{"formula": "beta-MoGe2", "sg": "No. 139", "case": "Au-on-Ge substitution (AuGe), 1 of 18 replaced", "xc": "r2SCAN-L", "DOS within ~0.4 eV of E_F [states/eV per atom]": 0.384}
{"formula": "orthorhombic Ir-Co compound Ir3Co", "sg": "No. 44", "case": "Au-on-Co substitution (AuCo), 1 of 9 replaced", "xc": "r2SCAN", "DOS within ~0.4 eV of E_F [states/eV per atom]": 0.848, "spin polarization near E_F [%]": -18.17, "total magnetic moment per cell [Bohr magnetons]": 25.38, "max. atomic spin moment m_s [Bohr magnetons]": 2.179}
{"formula": "cubic V-Rh-Cu compound V6RhCu", "sg": "No. 200", "case": "neutral C at an interstitial site (C(i)), periodic cell with 32 atoms", "xc": "r2SCAN", "DOS within ~0.4 eV of E_F [states/eV per atom]": 0.992}
{"formula": "cubic Ta-W compound Ta3W5", "sg": "No. 229", "case": "Zr-on-Ta substitution (ZrTa), 1 of 12 replaced", "xc": "HSE06", "DOS within ~0.4 eV of E_F [states/eV per atom]": 0.539}
{"formula": "α-SnO", "sg": "No. 129", "case": "Br-on-O substitution (BrO), 1 of 16 replaced", "xc": "rVV10", "DOS within ~0.4 eV of E_F [states/eV per atom]": 0.135}
{"formula": "rhombohedral Ti-Co-Pt-Ga compound TiCoPtGa", "sg": "No. 160", "xc": "MGGAC", "remark": "doubtful: the average over energy may be far from the value at the Fermi level itself, and can even change the other way", "DOS within ~0.4 eV of E_F [states/eV per atom]": 0.224}
{"formula": "monoclinic PtPd2Ni5Si4 (platinum palladium nickel silicide)", "sg": "No. 6", "xc": "SOGGA11", "DOS within ~0.4 eV of E_F [states/eV per atom]": 0.287}
{"formula": "tetragonal V-Pd-Ag compound VPd2Ag", "sg": "No. 123", "case": "Cu-on-Pd substitution (Cu(Pd)), 1 of 16 replaced", "xc": "MS-B86bl", "DOS within ~0.4 eV of E_F [states/eV per atom]": 0.823}